First-principles data

Compound; Symmetry; Functional; Near-Fermi-level density of states (DOS, window half-width ≈ 0.4 eV) [states/eV per atom]
monoclinic Ca-Zn-Bi compound CaZn2Bi2; C2/m, No. 12; rMS-RPBEl; 0.088